a Ge dangling bond (backed by two Si and one Ge) near the interface of SiO2 on relaxed Si0.5Ge0.5(001), 0.5 Å into the Si0.5Ge0.5 from interface 2, total charge 0, reaction: Ge• + H2 → Ge-H + H by r2SCAN (remark: one path at one site in one model; the released atom ends up bonded, not free; the reactants have a lower arrangement; only H's modes are counted, with one too many at the saddle; the same calculation in HSE06 missed its lab check) → ZPE correction to the forward barrier (H) -0.081 eV, ZPE correction to the forward barrier (D) -0.057 eV, ΔE$_{ZPE}$,rev (H) -0.096 eV, ZPE correction to the reverse activation energy (D) -0.068 eV, zero-point energy correction to the reaction energy, with hydrogen 0.015 eV, change in reaction energy due to zero-point energy, deuterated 0.011 eV
dissociation of adsorbed AlH$_3$Cl into adsorbed AlH$_3$ and Cl on Ir(111) by optB88-vdW//rev-vdW-DF2 (remark: this method puts whole depositions too far uphill; a bond is so stretched that an adsorbate may be little more than its pieces) → surface reaction energy ΔE, each adsorbate in its own cell 1.04 eV
HF + Zn(OH)(OIn(OH)$_2$(H$_2$O))(H$_2$O)$_2$ → In(OH)$_3$(H$_2$O) + ZnF(OH)(H$_2$O)$_2$ in aqueous solution, pure water as a continuum only, non-dissociated solutes at 1 mol/L by ωB97M-V/SMD//B3LYP-D4 (remark: checked against only a few measurements; the continuum hydrates HF too weakly) → Δ$_r$G(25 °C) 4.4 kJ mol⁻¹, reaction electronic energy 38.9 kJ mol⁻¹
MeOH adsorbed on bare Ta(110), coverage 0.81 per nm², intact by r2SCAN+rVV10 (remark: at best metastable, as a reacted form is lower in r2SCAN+rVV10) → Bader net charge on the adsorbed molecule or its fragments -0.09 e, change in surface work function due to the adsorbate -0.76 eV
ferroelectric orthorhombic HfO$_2$, K at an interstitial site (K$_\text{i}$) by r2SCAN with HSE06 band edges + a polaron self-interaction correction (remark: the carriers may be the host's own; a lower state may be missing) → 0–0 transition energy for hole capture starting from charge state 0 4.64 eV, lattice relaxation energy for hole capture by the 0 charge state 1.21 eV, mean phonon energy of the q → q + 1 hole-capture transition with q = 0 56 meV, Huang–Rhys factor (lower bound) for hole capture in the 0 charge state 21.5, classical activation energy for non-radiative capture of a hole by the defect with charge 0 2.45 eV, photoluminescence linewidth at 300 K for recombination of a valence-band hole with the defect in charge state 0 0.69 eV
polar orthorhombic (Pca21) HfO2 with Gd on 3.12% of the cation sites, Sc on 3.12% of the cation sites and compensating vacancies on 1.56% of the O sites, stress-free, one quasi-random Hf30GdScO63 cell, uniform polarization reversal with the polar and spacer layers swapping roles by r2SCAN+rVV10 (remark: not checked against measurements; another path to the same state is lower) → polarization switching barrier 99.4 meV per formula unit
gas-phase ion-pair formation e⁻ + FeCp(CO) → FeCp⁻ + CO⁺ + e⁻ by r2SCAN-D4//ωB97X-D3(BJ) (remark: not checked against measurements) → thermodynamic threshold energy at 0 K 15.31 eV
ordered Ga$_{0.125}$Al$_{0.875}$N (space group No. 8), Cr replacing Al (CrAl), ordered-alloy cell, site 4b, N coordination number 4, mean interatomic distance to these N atoms 1.89 Å by r2SCAN → number of unpaired spins in charge state +3 0.0, number of unpaired spins in charge state +2 1, number of unpaired spins in charge state +1 2, number of unpaired spins in charge state 0 3, number of unpaired spins in charge state -1 4, number of unpaired spins in charge state -2 5
bare Ru(0001) versus amorphous SiO2 with 4.1 OH per nm², initial uptake of (2,4-dimethylpentadienyl)(ethylcyclopentadienyl)ruthenium after the inhibitor trimethoxy(propyl)silane (100 Pa; a layer with a one-molecule gap in each cell wherever it stays), precursor at 10 Pa by transition-state theory on optB88-vdW//r2SCAN+rVV10 (no better than guessing on published processes) (remark: r2SCAN+rVV10 missed its lab check on sticking probabilities; first steps on ideal surfaces, not a film's selectivity; one patch of a glass that a learned potential made; the slab has a lower form; this approach missed its lab check on selectivity; uptake on SiO2 is rough) → log10 of the Ru(0001)/SiO$_2$ uptake rate ratio at 250 °C 10.7, log10 of the Ru(0001)/SiO$_2$ uptake rate ratio at 350 °C 8.8
clean W(110) vs. SiOCH modelled as methylated a-SiO$_2$ with 2.8 Si-CH$_3$/nm² and 1.4 OH/nm², initial uptake of bis(ethylcyclopentadienyl)ruthenium after the inhibitor acetylacetone (enol) (100 Pa; a full layer wherever it stays), partial pressure of the precursor: 10 Pa by transition-state theory on optB88-vdW//r2SCAN+rVV10 (no better than guessing on published processes) (remark: r2SCAN+rVV10 missed its lab check on sticking probabilities; first steps on ideal surfaces, not a film's selectivity; one patch of a glass that a learned potential made; the slab may have a lower form; this approach missed its lab check on selectivity; uptake on SiOCH may be too high; uptake on W(110) may be too high) → log10 of the W(110)/SiOCH uptake rate ratio at 250 °C -0.1, log10 of the W(110)/SiOCH uptake rate ratio at 350 °C -0.9
(0001) surface of β-Si$_3$N$_4$ with NH$_2$ and NH coverages of 6.0 and 6.0 nm⁻², Al atom (in AlClH2N; bonded to N and Cl, and to 3 N of the surface) of the adsorbed product of the step N-AlMeCl* + NH3 → N-AlCl(NH2)* + CH4 (earlier: AlMe2Cl monomer binds at N-H and loses Me as CH4), surface coverage 0.67 nm⁻² by HSE06 ΔSCF on r2SCAN+rVV10 geometries (remark: not checked against measurements; the product may have lower forms) → ΔBE(Al 2p3/2) vs. Al bonded to 2 C and Cl in AlMe2Cl(g) -2.89 eV
Cl-covered Si(110), reaction GeCl2(g) + Cl* → GeCl3* (insertion in a surface bond) at a surface Si atom, 1.25 nm² cell by transition-state theory on r2SCAN+rVV10 (remark: not checked against measurements; includes the strain of a crowded layer) → log10 k$_{ads}$→TS (k in s⁻¹) at 800 °C 2.7, log10 k$_{ads}$→TS (k in s⁻¹) at 1000 °C 4.2